Computed values

Crystal  System  Method  Remark  Overall permeation barrier along the optimal minimum-energy path (MEP) through the glass, referenced to the isolated gas species [eV]  Percolation barrier for diffusion through the glass, measured from the deepest site [eV]  Zero-point energy correction to the permeation barrier [eV]
fluorinated silicate glass (SiOF) containing 7 at.% F (Si36F8O68 cell)  one N2 molecule, at one cell's bottleneck, in a ring of 7 Si and 7 O atoms, centred 2.2 Å from the nearest atom of the undisturbed glass, closest contact N to O 2.55 Å  r2SCAN+rVV10  not checked against measurements; the glass is a bond-switching model  0.66  0.97  0.05